Calculated properties

Compound & Space group & System & Functional & Result \\
\hline
manganese germanide (Mn8Ge) & Fmmm & - & r²SCAN & density ρ 6.40 g/cm³; decomposition energy ΔEd (compound minus competing phases) 28 meV per atom; cohesive energy of the solid 3.35 eV/atom; electronic DOS g(EF) 0.58 per eV per atom \\
Sc8C2N3 & C2/m & - & isotropic Eliashberg theory in r2SCAN & r2SCAN superconducting transition temperature from isotropic Eliashberg theory 0.0 K \\
tin telluride (Sn5Te6) & C2/m & - & r2SCAN+rVV10 & B0 39 GPa \\
potassium magnesium arsenide (KMgAs) & P4/nmm & - & HSE & ΔEf -0.78 eV/atom \\
CaRhIn4 intermetallic & Pmma & (101) facet & r²SCAN & electron work function 3.87 eV \\
B2 ScAl & Pm-3m & - & Meep, on r2SCAN & ER of the wire-grid polarizer (WGP) at 248 nm 19.8 dB; optical transmission through the wire-grid polarizer (WGP) at 248 nm 42 % \\
NdCdGa intermetallic & P63mc & - & r²SCAN & G 47 GPa; Young's modulus 114 GPa \\
Ti3Ru intermetallic & Fm-3m & - & G0W0 from r2SCAN & G0W0 quasiparticle lifetime of electrons 2 eV above the Fermi level 5.5 fs; hot-electron inelastic mean free path at 2 eV calculated with G0W0 1.5 nm; hot-electron inelastic mean free path at 5 eV calculated with G0W0 0.6 nm; inelastic lifetime τ of 2 eV holes in the G0W0 approximation 6.0 fs; inelastic mean free path (IMFP) of 2 eV holes from G₀W₀ 1.2 nm \\
copper iron vanadium oxide (CuFe2V3O12) & P-1 & - & r2SCAN+U & cell volume per atom 12.9 Å3/atom \\
MgV2Mo2S8 & Imm2 & - & r²SCAN & maximum atomic magnetic moment μ_max 1.64 μ_B; μ_0M_s 0.00 T; energetic preference for ferromagnetism over the lowest-lying alternative ordering -11 meV per magnetic atom \\
manganese vanadium oxide (MnV2O5) & Cmcm & - & Boltzmann equation in the hybrid HSE06 & κC/(κP + κC) at 300 K (phonon BTE, HSE06) 5.91 %; average phonon linewidth-to-frequency ratio at 300 K from the Boltzmann transport equation with HSE06 2.53 % \\
BeHgGe2As4 & I-4 & - & HSE & calculated bandgap energy 0.82 eV \\
bismuth gallium sulfide (BiGa2S4) & P4/nnc & - & HSE & calculated Eg^dir 3.44 eV \\
FeCoGa & P-3m1 & - & r2SCAN+DMFT at 600 K with a fixed double counting, paramagnetic, from the conductivity under 0.5 eV & ħω_p (DMFT, σ(ω) integrated from 0 to 0.5 eV) 3.60 eV \\
vanadium molybdenum oxide (V2MoO8) & Cmm2 & - & HSE & calculated Eg^dir 2.61 eV \\
Sc4Ir2Pd & R-3m & - & r²SCAN & absolute ratio of negative- to positive-Grüneisen mode contributions to thermal expansion at 300 K, calculated with r²SCAN 0.00 %; mean linear thermal expansion coefficient at 300 K within the full quasi-harmonic approximation (r2SCAN) 9.7 ppm/K; thermal expansion mismatch (r2SCAN mean αL at 300 K vs. 21 × 10⁻⁶/K) 11.7 ppm/K \\
ilmenite LiNbO3 & - & - & rev-vdW-DF2 & net spin moment 0.00 μB per atom \\
samarium aluminum sulfide (Sm2AlS) & Cmcm & (010) facet & r²SCAN & electron work function 2.95 eV \\
HgGeN2 & Pna21 & - & r2SCANh & calculated Eg^dir 1.09 eV; density ρ 9.35 g/cm³; decomposition energy ΔEd (compound minus competing phases) 392 meV per atom \\
Ge2Te3 & P1 & - & r2SCAN+D4 & ΔEf -0.05 eV/atom \\
Fe13Ga3 intermetallic & Amm2 & - & r²SCAN & ΔEf -0.08 eV/atom \\
barium molybdenum oxide (Ba7Mo4O19) & C2/m & - & r2SCANh & ε_inf 4.39; lowest zone-center optical phonon frequency -35 cm-1; maximum zone-center phonon frequency with LO-TO splitting 857 cm-1 \\
YAgGa intermetallic & C2/m & - & r²SCAN & cell volume per atom 21.0 Å3/atom \\
praseodymium hafnium antimonide (Pr3HfSb5) & P63/mcm & - & r²SCAN & cell volume per atom 28.1 Å3/atom \\